{"formula": "wurtzite aluminium nitride", "case": "complex of a substitutional S impurity at the N site and a substitutional Be impurity at the Al site (S_N–Be_Al), lowest-energy configuration for each charge state", "xc": "HSE", "remark": "not checked against measurements", "defect relaxation volume for q = 0 [Å³]": 6.7, "slope of the defect formation energy versus biaxial strain in the (001) plane (tensile positive) for charge state 0 [meV/%]": -137, "dE_f/dε for uniaxial stress ∥ [100] (ε > 0 in tension, q = 0, min. over orientations) [meV/%]": -57, "strain derivative of the defect formation energy for uniaxial stress along [100] (tensile strain positive), charge state 0, maximum over defect orientations [meV/%]": -31}
{"formula": "isolated Sb adatom at the A-type step (square microfacet) of Ni(111)", "xc": "transition-state theory on RPBE", "remark": "the same calculation in r2SCAN+rVV10 missed its lab check on barriers", "rate constant k(25 °C) per path for hops along the step's lower edge [s⁻¹]": 2e+06, "rate constant k(100 °C) per path for hops along the step's lower edge [s⁻¹]": 3.4e+07, "rate constant k(250 °C) per path for hops along the step's lower edge [s⁻¹]": 8.5e+08, "rate constant k(400 °C) per path for hops along the step's lower edge [s⁻¹]": 5.1e+09}
{"formula": "β-Si3N4(0001) with respective NH2 and NH surface densities of 6.0 and 6.0 nm⁻²", "case": "reaction N-H* + TiBr4 → N-TiBr3* + HBr (first ligand exchange), 1.50 nm² supercell", "xc": "transition-state theory on HSE06-D3(BJ)//r2SCAN+rVV10 with a ωB97M-V cluster correction", "remark": "r2SCAN+rVV10 missed its lab check on barriers; a lower path may exist", "log k (k in s⁻¹) for crossing the barrier from an intermediate, 400 °C": 5.3}
{"formula": "individual Hf atom on the (100) surface of Ta", "xc": "r2SCAN+rVV10", "remark": "this method missed its lab check on barriers", "minimum activation energy for surface diffusion by hopping [eV]": 0.497}
{"formula": "Mn at the coincidence interface of Mo(110) with N-terminated WC-type TaN(0001)", "case": "one solute atom per 1.05 nm², matched at 15:14 surface cells, rotated by 0.4°, TaN strained by 1.4% and -0.7%", "xc": "r²SCAN", "remark": "not checked against measurements; an idealized interface, with no sites tried inside the TaN; the fracture surfaces are metastable", "ΔE_seg (free surface) for a solute moving from a bulk Mo substitutional site onto the TaN fracture surface, negative if bound [eV]": -1.99}
{"formula": "cleavage of CH3CH2OH* into CH3CH2O* and H* on the (111) face of iridium predosed with 2.5 Me-amd per square nanometre", "case": "1.61 nm² cell, Me-amd: N,N'-dimethylacetamidinate", "xc": "optB88-vdW//rev-vdW-DF2", "remark": "not checked against measurements", "ΔE of reaction with adsorbates at infinite separation [eV]": 0.18}
{"formula": "reaction Ni(CH2CHCH2)(Cp)* → Ni(CH2CHCH)(Cp)* + H* on Ni/Si-terminated NiSi(111) precovered with 2.6 N(CH3)2 per nm²", "case": "surface cell area 1.16 nm²", "xc": "rev-vdW-DF2", "remark": "this method missed its lab check on clean surfaces' barriers; the layer rearranges into a higher form than its reference, and a lower one may exist; the barrier may be too low, as DFT didn't follow the whole path; it binds differently on the clean surface", "ΔE_TS relative to the clean surface (gas-phase reference for both) [eV]": 0.63}
{"formula": "SiClN(CH3)2* fragmentation step giving N(CH3)2* + SiCl* on a CoSi2(110) slab with an Co/Si mixed termination", "xc": "rev-vdW-DF2", "remark": "this method missed its lab check", "activation energy from the adsorbed reactant [eV]": 0.48}
{"formula": "Ge(111), with one H on each top Ge atom", "case": "etch step (*Ge)SiHCl2 → *GeH + SiCl2(g) (SiCl2 leaving), 1.25 nm² cell", "xc": "HSE06-D3(BJ)//r2SCAN+rVV10", "remark": "r2SCAN+rVV10 missed its lab check on barriers", "E_act [eV]": 2.15, "overall E_a (max. rise from any state to a later one, incl. desorption) [eV]": 2.29}
{"formula": "amorphous gallium zinc oxide with an atomic Ga:Zn ratio of 1:2", "case": "Zn atom (bonded to 4 O; 3.38 Å from the defect) at an O vacancy (charge +2; the missing O was bonded to 1 Ga and 2 Zn; nearest metals Zn at 2.0 Å, Ga at 2.0 Å, Zn at 2.2 Å, Ga at 3.2 Å and Zn at 3.2 Å)", "xc": "LAK on r2SCAN geometries", "remark": "such values missed their lab check; a learned potential made the glass; includes a lasting rearrangement of the glass", "⁶⁷Zn C_Q [MHz]": 20.1}
{"formula": "GaP (F-43m) with a substitutional germanium concentration of 1.5×10²¹ cm⁻³ (6.25% of the gallium sublattice)", "case": "neutral dopants in a periodic supercell, undoped r2SCAN lattice parameters, without SOC", "xc": "HSE06 on r2SCAN geometries", "remark": "not checked against measurements; its carriers are neither clearly free nor bound", "change in VBM energy due to doping, with the host atom cores as reference [eV]": -0.069, "valence-band-edge spectral weight after doping [%]": 99, "Ge contribution to the valence band maximum [%]": 1.0}
{"formula": "zincite (zinc monoxide)", "case": "O interstitial (O_i), total spin moment of 1 μB in the +1 charge state and 0 μB in the 0 charge state", "xc": "HSE", "remark": "from an extrapolated curve; such values missed their lab check", "Franck–Condon energy E_FC in final charge state +1, from the ground-state geometry of initial charge state 0 [eV]": 1.02, "Huang-Rhys parameter for charge state +1, from the relaxed geometry of charge state 0": 31}
{"formula": "amorphous indium zinc oxide with an atomic In:Zn ratio of 1:2", "case": "Zn atom (bonded to 4 O; 3.87 Å from the defect) at interstitial H (charge -1; as H on metal; nearest metals Zn at 1.7 Å, Zn at 1.7 Å, Zn at 2.6 Å, Zn at 2.7 Å and Zn at 2.9 Å)", "xc": "LAK on r2SCAN geometries", "remark": "such values missed their lab check; a learned potential made the glass; usually not the lowest form at this charge; includes a lasting rearrangement of the glass", "⁶⁷Zn C_Q [MHz]": -25.1}
{"formula": "the reaction Ni(iPr-amd)2(g) + 6 SiH2I2(g) → NiSi2(s) + 2 CH3CH(CH3)NC(CH3)NC(CH3)CH3(g) + 4 SiHI3(g) + 5 H2(g)", "case": "iPr-amd: N,N'-diisopropylacetamidinate", "xc": "ωB97M(2) with measured sublimation enthalpies and rev-vdW-DF2's formation energy of the solid", "remark": "the same calculation in ωB97M-V missed its lab check", "reaction enthalpy at 298 K [eV]": -0.53}
{"formula": "α-aluminum(III) oxide", "sg": "R-3c, #167", "case": "complex of a substitutional La impurity at the Al site and a substitutional F impurity at the O site (La_Al–F_O), charge +1, atom: O with 3 Al at 1.84 to 1.92 Å and 1 La at 2.47 Å, 2.5 Å from the defect", "xc": "PBEsol ΔSCF on r2SCAN geometries", "remark": "such values missed their lab check", "change in oxygen 1s binding energy from its perfect-crystal value [eV]": -0.04}
{"formula": "zinc-blende SiGe", "sg": "F-43m", "case": "Ga on Si's site next to Ga on Si's site, an ordered alloy, charge -1, spin 1/2, about C2v symmetry", "xc": "DD-PBE0 on HSE06 geometries", "remark": "the cell is far too small for this state", "combined contribution of all gallium atoms to the net spin magnetisation [electrons]": 0.09, "combined contribution of all germanium atoms to the net spin magnetisation [electrons]": 0.54, "combined contribution of all silicon atoms to the net spin magnetisation [electrons]": 0.38}
{"formula": "the gas-phase protolysis NbF3I2 + HI → NbF2I3 + HF", "xc": "PBE0-D3(BJ)//ωB97X-D3(BJ)", "remark": "the same calculation in ωB97M-V missed its lab check on transition metals' reaction enthalpies", "ΔH of reaction at 298 K [kJ/mol]": 19.7}
{"formula": "a Ga dangling bond (backed by three N) near the interface of SiO2 on the polar faces of Al0.25Ga0.75N", "case": "0.6 Å into the Al0.25Ga0.75N from interface 1, the metal face, (0001), of Al0.25Ga0.75N against SiO2, total charge 0, reaction: among the atoms of Ga• + HCl, a step that breaks Ga-Cl, Ga-H, Ga-O and Cl-H and forms Al-Cl and O-H", "xc": "r2SCAN+rVV10", "remark": "one path at one site in one model; a more direct path may be much lower; may include a change elsewhere in the stack; not checked against measurements", "energy of the transition state with respect to the neutral dangling bond plus free HCl [eV]": -0.63}
{"formula": "the reaction WOF4* → WOF3* + F* on Si-terminated tetragonal WSi2(112) precovered with 18.5 W per nm²", "case": "1.24 nm² cell", "xc": "optB88-vdW//rev-vdW-DF2", "remark": "the same calculation in rev-vdW-DF2 missed its lab check on clean surfaces' barriers; an adsorbed state may be short-lived; it may split as it lands; the layer is metastable; only an estimate, as no saddle converged", "activation energy from the adsorbed reactant [eV]": 0.01}
{"formula": "reaction Al(CH3CH(CH2)CH3)2(EtCp)* → Al(CH3CH(CH2)CH3)(EtCp)* + CH3CH(CH2)CH3* on Al-terminated NiAl(100)", "xc": "RPBE//rev-vdW-DF2", "remark": "a bond is so stretched that an adsorbate may be little more than its pieces; an adsorbate's ring lies on the surface, and has nearly left its metal; no saddle was found on the path", "proposed-path barrier height above the adsorbed initial state [eV]": 0.05}
{"formula": "bare Ti(0001)", "case": "Si atom (in C6H12NSi2; bonded to N and 3 C; one of 2 alike) of reacted SiMe3(NHSiMe3) (split into C6H12NSi2 (on Ti) and 7 × H (on Ti)), coverage 0.84 per nm²", "xc": "r2SCAN on r2SCAN+rVV10 geometries", "remark": "other products may be lower", "Bader effective charge of silicon in the ground state [e]": 2.83, "Bader charge of Si with the core hole (hole charge included) [e]": 2.07, "extra electrons in the adsorbate's Bader volumes with the core hole relative to the ground state (overestimate of charge transfer)": 0.66, "full span of initial-state Si 2p3/2 XPS shifts within the set of like atoms (highest − lowest) [eV]": 0.09}
{"formula": "carbon", "sg": "Fd-3m, #227", "case": "complex of O at a substitutional site and Mg at a substitutional site (O_C–Mg_C), charge -1, spin 1/2, about Cs symmetry, nucleus: C with 3 C at 1.48 to 1.50 Å and 1 Mg at 2.55 Å, with the most spin", "xc": "r2SCAN on HSE06 geometries", "remark": "in a test radical the isotropic part was over 25% off the all-electron value", "carbon-13 contact hyperfine coupling [MHz]": 198, "dipolar ¹³C hyperfine coupling constant T (A∥ = a_iso + 2T) [MHz]": 80.0}
{"formula": "alpha-cristobalite SiO2 (101) surface carrying 4.9 × 10¹⁴ single silanols/cm²", "case": "band of the O-H stretch of weakly hydrogen-bonded OH bonded to Ru and Si (one mode per cell) at the reacting site after the step O-Ru(EtCp)* + N2H4 → O-Ru(NHNH2)* + EtCpH (earlier: Ru(EtCp)(dmpd) binds at O-H and loses dmpd as Hdmpd; dmpd = 2,4-dimethylpentadienyl), cell area 1.6 nm²", "xc": "GGA-PBEsol", "remark": "not checked against measurements; the product may have lower forms", "IR intensity per cell with the field normal to the surface [km/mol]": 1.7}
{"formula": "monoclinic zirconium(IV) oxide", "case": "complex of an O interstitial and a substitutional Ti impurity at the Zr site (O_i–Ti_Zr), charge +1, spin 1/2, about C1 symmetry, nucleus: Ti with 7 O at 1.87 to 2.35 Å, part of the defect, 2.98 Å from the atom with the most spin", "xc": "HSE", "remark": "transition-metal guests' couplings missed their lab check", "isotropic hyperfine parameter a for ⁴⁷Ti [MHz]": 0.73, "A_dip(⁴⁷Ti) (A∥ = A_iso + 2A_dip) [MHz]": 0.10}